Simulation summary

Task: estimate the r²SCAN shifted to the HSE06 gap result for K2LiOCl (P4/mmm).
Answer: refractive index at long wavelengths 1.61, electronic permittivity 2.59, refractive index at 589 nm 1.63, birefringence at long wavelengths 0.031, birefringence at 589 nm 0.035 and Abbe number 31

Task: estimate the r²SCAN result for PtMn3Ti4 (Pmmm, no. 47).
Answer: reflectance (450 nm) 54 %, reflectance (550 nm) 53 %, reflectance (633 nm) 55 % and reflectance (650 nm) 56 %

Task: estimate the r²SCAN result for GaPt4Si3 (Pm, no. 6).
Answer: shear modulus 77.8 GPa, Young's modulus 205 GPa, Poisson ratio 0.32, density 12.7 g/cm³, hydrostatic bulk modulus 184 GPa and universal anisotropy index 0.39

Q: What does r²SCAN give for orthorhombic cordierite Al4Mg2Si5O18?
A: The field gradient Vzz (Mg) is 1.07 ×10²¹ V/m², the field gradient's asymmetry (Mg) is 0.36, the quadrupole coupling size (Mg) is 5.14 MHz and the highest NQR line (Mg) is 1.50 MHz.